DFT results

| formula | case | theory | remark | result |
|---|---|---|---|---|
| silylated SiO2 (α-cristobalite, (101) face) with 2.4 –OSi(CH₃)₃ and 2.4 residual OH per nm² | O atom (in a molecule with no bond to the surface; bonded to H and O; donating an H bond to O; one of 2 alike) of intact adsorbed H2O2, areal coverage of 0.61 per square nanometer | HSE06 ΔSCF on r2SCAN+rVV10 geometries | not checked against measurements; one of several forms of this termination; at best metastable, as a reacted form is lower; less sure, as electrons probably drifted into a level that the hole pulls down | ΔBE(O 1s) vs. O bonded to H and O in H2O2(g) -2.35 eV |
| amorphous In-Ga-Zn oxide (In:Ga:Zn = 1:4:1) | O atom (of a hydroxyl; neighbours Ga at 2.02 Å (which has 5 O), In at 2.17 Å (6 O), Zn at 2.23 Å (4 O); H at 0.969 Å; 0.97 Å from the defect) at interstitial H (charge -1; as a hydroxyl; nearest metals Ga at 2.5 Å, Zn at 2.7 Å, In at 2.7 Å, Ga at 3.0 Å and In at 3.0 Å) | HSE06 ΔSCF on r2SCAN geometries | a learned potential made the glass; it may ionize in a larger cell; metals trap two of the electrons, and in HSE06 such forms are almost never as stable as charge +1; includes a lasting rearrangement of the glass; without the cell's charged background, about 0.2 eV higher per unit of positive charge | O 1s XPS binding energy shift vs. the mean over O atoms in the defect-free film 1.56 eV |
| amorphous mixed oxide of indium, gallium and zinc in the atomic proportions 1:3:6 | O atom (neighbours Ga at 1.83 Å (which has 4 O), Zn at 1.85 Å (3 O), Zn at 2.01 Å (4 O); 2.59 Å from the defect) at an O vacancy (charge 0; the missing O was bonded to 2 Ga and 1 Zn; nearest metals Ga at 1.5 Å, Ga at 1.6 Å, Zn at 2.4 Å, Ga at 3.3 Å and Zn at 3.5 Å) | LAK ΔSCF on r2SCAN geometries | not checked against measurements; a learned potential made the glass | O 1s XPS binding energy shift vs. the mean over O atoms in the defect-free film 0.02 eV |
| amorphous ternary oxide containing indium and gallium in a mole ratio of 1 to 5 | O atom (neighbours Ga at 1.89 Å (which has 4 O), Ga at 1.92 Å (4 O), Ga at 1.96 Å (4 O); H at 2.20 Å; 1.86 Å from the defect) at an O vacancy holding one H (charge +1; as H on metal; the missing O was bonded to 3 Ga; nearest metals Ga at 1.8 Å, Ga at 1.9 Å, Ga at 2.2 Å, Ga at 3.6 Å and Ga at 3.8 Å) | r2SCAN ΔSCF | not checked against measurements; a learned potential made the glass; without the cell's charged background, about 0.2 eV higher per unit of positive charge | O 1s XPS binding energy shift vs. the mean over O atoms in the defect-free film 0.26 eV |
| amorphous InGaZnO4 with an amorphous SiO2 overlayer | O atom (bonded to 1 Si at 1.69 Å, 1 Ga at 1.87 Å and 1 In at 2.33 Å; 3.0 Å from the defect's centre; 0.1 Å into the amorphous InGaZnO4 from the interface) at an O vacancy with added S (charge 0; 1.5 Å into the amorphous InGaZnO4 from the interface) in a stack | PBEsol ΔSCF on HSE06 geometries | atoms' shifts narrowly missed their lab check; one small model of the interface | core-level shift (CLS) of O 1s from its mean binding energy inside the pristine (defect-free) amorphous InGaZnO4 1.04 eV; O 1s initial-state shift with respect to the average binding energy in the interior of the amorphous InGaZnO4 without the defect 0.30 eV; O 1s CLS, screening part (ref. mean line inside defect-free a-InGaZnO4) 0.74 eV |
| amorphous mixed oxide of indium, gallium and zinc in the atomic proportions 2:3:1 | O atom (neighbours Ga at 1.85 Å (which has 4 O), Zn at 2.11 Å (5 O), In at 2.13 Å (6 O), In at 2.24 Å (6 O)), quenched sample no. 3, free of defects | HSE06 ΔSCF on r2SCAN geometries | not checked against measurements; a learned potential made the glass | O 1s XPS binding energy shift vs. the mean over O atoms in the defect-free film -0.19 eV |
| hexagonal La2O3 | complex formed by Hf replacing La and a native O interstitial, charge -1, atom: O with 1 Hf at 1.95 Å, 1 O at 2.42 Å and 3 La at 2.52 to 2.53 Å, part of the defect | r2SCAN ΔSCF | such values missed their lab check | O 1s XPS chemical shift vs. the mean of all oxygen sites in the defect-free crystal -0.46 eV; initial-state contribution to the O 1s core-level shift relative to the average over O sites in the perfect crystal -0.70 eV; final-state term of the O 1s CLS (referenced to the mean of all O sites in the defect-free bulk) 0.24 eV |
| SiO2 on (110) silicon | O atom (bonded to 2 Si at 1.63 to 1.67 Å with an angle of 134°; 2.9 Å from the defect's centre; 0.3 Å into the amorphous SiO2 from the interface) at a Si dangling bond (backed by two O and one Si) with added OH (charge 0; 1.6 Å into the amorphous SiO2 from the interface) in a stack | PBEsol ΔSCF on HSE06 geometries | atoms' shifts narrowly missed their lab check; one small model of the interface | ΔBE (O 1s, same atom, with defect minus without) 0.19 eV; initial-state O 1s binding energy shift relative to the same atom in the defect-free structure 0.24 eV; O 1s chemical shift due to final-state effects, relative to the same atom in the defect-free system -0.05 eV |
| m-HfO2 | complex formed by Ti replacing Hf and F in an interstitial position, charge -1, atom: O with 3 Hf at 2.10 to 2.19 Å and 1 Ti at 2.49 Å, 2.5 Å from the defect | HSE06 ΔSCF on r2SCAN geometries | such values missed their lab check | ΔEB(O 1s) relative to the same site in the perfect lattice -0.57 eV; O 1s XPS chemical shift vs. the mean of all oxygen sites in the defect-free crystal -0.31 eV |
| amorphous In-Ga oxide (In:Ga = 1:1) | O atom (neighbours Ga at 1.88 Å (which has 4 O), In at 2.09 Å (6 O), In at 2.21 Å (4 O); 2.35 Å from the defect) at an O vacancy with one H 2.1 Å away (charge -1; as H on metal; the missing O was bonded to 1 In and 2 Ga; the metals nearest to the vacant site are Ga at 1.4 Å, In at 1.7 Å, Ga at 2.5 Å, Ga at 3.4 Å and Ga at 3.4 Å) | HSE06 ΔSCF on r2SCAN geometries | not checked against measurements; a learned potential made the glass; the structure isn't a minimum in HSE06; metals trap two of the electrons, and in HSE06 such forms are almost never as stable as charge +1; without the cell's charged background, about 0.2 eV higher per unit of positive charge | O 1s XPS binding energy shift vs. the mean over O atoms in the defect-free film -0.97 eV |